Calculated properties

We ran MS-B86bl on Nb<sub>3</sub>Ti<sub>3</sub>Ge<sub>2</sub>Si (P-62m) (remark: doubtful: it includes the strain energy of another functional's geometry) and found that its enthalpy of formation is -0.6 eV atom⁻¹.
When NiCu (I4<sub>1</sub>/amd) is calculated with DFT-HSE06 (remark: doubtful: it includes the strain energy of another functional's geometry), the enthalpy of formation is 0.2 eV atom⁻¹.
When monoclinic BiAcLi₂RbSb (C2/m) is calculated with DFT-PBEsol, the enthalpy of formation is -0.7 eV atom⁻¹.
We ran TM on Ba<sub>3</sub>Au (Cmcm) (remark: doubtful: it includes the strain energy of another functional's geometry) and found that its enthalpy of formation is -0.3 eV atom⁻¹.
We ran DFT-HSE06 on BaPd<sub>2</sub>InAl (P4/nmm) (remark: doubtful: it includes the strain energy of another functional's geometry) and found that its enthalpy of formation is -0.8 eV atom⁻¹.
When Cu<sub>2</sub>Ge (P4/nmm) is calculated with DFT-HSE06 (remark: doubtful: it includes the strain energy of another functional's geometry), the enthalpy of formation is 0.1 eV atom⁻¹.
When Sr<sub>3</sub>Pt<sub>4</sub>Ge<sub>2</sub> (C2/m) is calculated with DFT-PBEsol, the enthalpy of formation is -0.8 eV atom⁻¹.
We ran PET-OMat-S (machine-learned potential) on L12-ordered CoPt<sub>3</sub> and found that its enthalpy of formation is -0.1 eV atom⁻¹.
When BaUTe<sub>4</sub> (C2/m) is calculated with MACE-MPA-0 (machine-learned potential), the enthalpy of formation is -1.0 eV atom⁻¹.
When Ti6CoSe2 (P-62m) is calculated with SevenNet-l3i5 (machine-learned potential), the enthalpy of formation is -0.7 eV atom⁻¹.
When LaIrAl<sub>3</sub> (I4mm) is calculated with DFT-r2SCAN, the enthalpy of formation is -0.8 eV atom⁻¹.
We ran PET-OMat-S+D3(BJ) (machine-learned potential) on Cs<sub>2</sub>AuP (Cmcm) and found that its enthalpy of formation is -0.5 eV atom⁻¹.
When CaLa2Ni4Ga2 (C2/m) is calculated with PET-OMat-S (machine-learned potential), the enthalpy of formation is -0.5 eV atom⁻¹.
We ran DFT-HSE06 on Cu<sub>2</sub>HgGeS<sub>3</sub>Te (Cm) and found that its enthalpy of formation is -0.3 eV atom⁻¹.
We ran DFT-r2SCAN on Rb<sub>2</sub>KCu<sub>3</sub>As<sub>2</sub> (R-3m) and found that its enthalpy of formation is -0.4 eV atom⁻¹.
We ran DFT-PBEsol on Ti<sub>2</sub>NbPd<sub>8</sub> (C2/m) and found that its enthalpy of formation is -0.6 eV atom⁻¹.